First-principles data

[PBEsol] NiAu3 in #123: lowest optical phonon at the zone centre (negative if imaginary) = 75.75 cm⁻¹
[HSE06] Mg3CdTe4 in #215: lowest optical phonon at the zone centre (negative if imaginary) = 47.13 cm⁻¹
[PBEsol] CuHg2InTe4 in #8, (010) biaxial strain, ε = +3.6%: lowest optical phonon at the zone centre (negative if imaginary) = 23.20 cm⁻¹
[HSE06] Pd4Sn in Cmmm: lowest optical phonon at the zone centre (negative if imaginary) = 106.4 cm⁻¹
[HISS] CsLiGeF6 in #149, (0001) biaxial strain, ε_∥ = +3%, ε_⊥ = 0: lowest optical phonon at the zone centre (negative if imaginary) = 42.65 cm⁻¹
[r2SCAN] Ta2BeCo3 in R-3m: lowest optical phonon at the zone centre (negative if imaginary) = 56.84 cm⁻¹
[HSE06] cubic CaGeO3 perovskite: lowest optical phonon at the zone centre (negative if imaginary) = 128.8 cm⁻¹
[PET-MAD-S 1.6 (machine-learned potential)] MgZrZnSn in #47: lowest optical phonon at the zone centre (negative if imaginary) = 105.0 cm⁻¹
[PET-MAD-S 1.6 (machine-learned potential)] Cd4SnSe5 in I4/mmm, -1% uniaxial strain along [110]: lowest optical phonon at the zone centre (negative if imaginary) = 31.31 cm⁻¹
[r2SCAN] Co4Si in I4/m, -1% uniaxial strain along [001]: lowest optical phonon at the zone centre (negative if imaginary) = 181.5 cm⁻¹
[r2SCAN] Hg2Zn3Se4Te in R3m, -1% biaxial strain in the (0001) plane: lowest optical phonon at the zone centre (negative if imaginary) = 16.29 cm⁻¹
[r2SCAN] Rb2TaSI5 in I4mm, on the lattice of Rb2TaSBr5: lowest optical phonon at the zone centre (negative if imaginary) = -32.32 cm⁻¹
[PET-OMat-S (machine-learned potential)] AlIn3Se4 in #221, in the AlIn3Te4 lattice: lowest optical phonon at the zone centre (negative if imaginary) = -133.5 cm⁻¹
[LDA] ZnO in #216, ε_[110] = -2.4%, uniaxial: lowest optical phonon at the zone centre (negative if imaginary) = 397.4 cm⁻¹
[HSE06] Na3PSe4 in #31, in the Ag3PSe4 lattice: lowest optical phonon at the zone centre (negative if imaginary) = 30.50 cm⁻¹
[PBEsol] PdInAgCu in #99: lowest optical phonon at the zone centre (negative if imaginary) = 103.0 cm⁻¹